Simulation summary

* LiAlS2 (#19), temperature: 300: self-consistent phonons (a learned potential corrected by PBEsol, on DFT's structure as the potential relaxed it when warm) lowest static phonon frequency in the superlattice at 300 K (SCPH, PBEsol-corrected potential) 50 cm^-1, static frequency of the softest cell-doubling phonon at 300 K (SCPH, PBEsol-corrected potential) 53 cm^-1, static frequency ω of the lowest-lying q = 0 optical phonon at T = 300 K by SCPH on a PBEsol-corrected potential 67 cm^-1, 300 K anharmonicity metric σ including thermal and zero-point fluctuations (SCPH, machine-learned force field corrected to PBEsol) 0.25, average atomic volume at 300 K calculated within SCPH on a PBEsol-corrected potential 20.43 Å³ per atom, F_vib(300 K) from SCPH with a PBEsol-corrected MLIP 16.2 meV atom⁻¹
* HgCdAsBr (#51): r2SCAN+rVV10 total magnetic moment per atom 0.0 μB/atom
* KBaSb (F-43m): HSE06 calculated minimum vertical gap between the valence and conduction bands 1.94 eV
* MgC2 (#136): r2SCAN formation enthalpy 0.3 eV/atom; vs measured: formation enthalpy 20 kcal/mol (298 K)
* NiZrCl6 (#148): r2SCAN+U total magnetic moment per atom 0.0 μB/atom
* TbRhZn (Pnma): PBE volume per atom 19 Å³ per atom
* PNH3Cl3 (P1), no spin: r2SCAN+D4 ρ_calc 1.90 g/cc
* La4Eu3Rh4Te5 (#166): PBE volume per atom 30 Å³ per atom